Simulation summary

crystal	space group	system	method	remark	result
rhombohedral Li$_{5}$Sn$_{2}$	R$\bar{3}$m, #166	(0001) surface plane, 19.8 Å thick	DFT (PBE)	-	WF 3.54 eV
CuPt-ordered GaP$_{0.5}$As$_{0.5}$	-	(11$\bar{2}$0) surface plane, 7.8 Å thick	revPBE	-	E$_{surf}$ 0.53 J m⁻²
orthorhombic K$_{3}$TaSb$_{2}$O$_{9}$	Cmmm, #65	-	DFT (PBE)	doubtful: it includes the strain energy of another functional's geometry	formation energy per atom -1.72 eV per atom
triclinic ordered Hg$_{0.25}$Mg$_{0.125}$Zn$_{0.625}$S$_{0.5}$Te$_{0.5}$	P1, #1	-	DFT (PBEsol)	-	average distance from Mg to its 4 nearest neighbors 2.605 angstrom
monoclinic Zr$_{2}$TiPtSi$_{4}$	Pm, #6	neutral Si vacancy defect (next to 2 Pt, 2 Si, 2 Ti and 3 Zr), 32-atom supercell, referenced to the pure elements	DFT (PBE)	-	formation enthalpy 0.74 eV
Sn4S3O	-	sheet	DFT (PBE)	-	IP 4.85 eV
β-Si3N4	P63/m	(0001) surface, 5.9 Å film	DFT-LDA	-	IP 6.44 eV
zinc blende GaBi	F$\bar{4}$3m, #216	(110) surface plane, 6.7 Å thick	r2SCAN+rVV10	-	WF 4.34 eV